DFT results

ordered Hf$_{0.5}$Zr$_{0.5}$S$_{2}$ (No. 164), neutral O interstitial (O$_{i}$), 36 atoms per supercell, pure elements as reference; PBE+D3(BJ); E$_{form}$ -0.9 eV